When Pt4Si (I4/m) is calculated with r2SCAN meta-GGA, the Re(ε) at 633 nm is -7.9 and the Im(ε) at 633 nm is 17.
We ran r2SCAN meta-GGA on Ti6CN3 (P21/m) and found that its Re(ε) at 633 nm is 1.5 and its Im(ε) at 633 nm is 20.
When PtSrGe2 (Cmcm) is calculated with r2SCAN meta-GGA, the Re(ε) at 633 nm is -0.92 and the Im(ε) at 633 nm is 12.
We ran r2SCAN meta-GGA on CaHf4Rh5 (P4/mmm) and found that its Re(ε) at 633 nm is -2.9 and its Im(ε) at 633 nm is 11.
When YRhAl (Pnma) is calculated with r2SCAN meta-GGA, the Re(ε) at 633 nm is -1.3 and the Im(ε) at 633 nm is 17.
When Au4ZrSc3 (R-3m) is calculated with r2SCAN meta-GGA, the Re(ε) at 633 nm is -3.5 and the Im(ε) at 633 nm is 6.7.
We ran r2SCAN meta-GGA on Al2CuPd (P4/mmm) and found that its Re(ε) at 633 nm is -2.0 and its Im(ε) at 633 nm is 22.
When CuAuZn3 (P21/m) is calculated with r2SCAN meta-GGA, the Re(ε) at 633 nm is -12 and the Im(ε) at 633 nm is 22.
We ran r2SCAN meta-GGA on In6Ir (P4/mmm) and found that its Re(ε) at 633 nm is -23 and its Im(ε) at 633 nm is 25.
We ran r2SCAN meta-GGA on ScAu8Zn2 (C2/m) and found that its Re(ε) at 633 nm is -14 and its Im(ε) at 633 nm is 23.
We ran r2SCAN meta-GGA on Pt2CaSr (P-6m2) and found that its Re(ε) at 633 nm is 0.30 and its Im(ε) at 633 nm is 4.9.
We ran r2SCAN meta-GGA on PdRhLaCa (Amm2) and found that its Re(ε) at 633 nm is 1.2 and its Im(ε) at 633 nm is 18.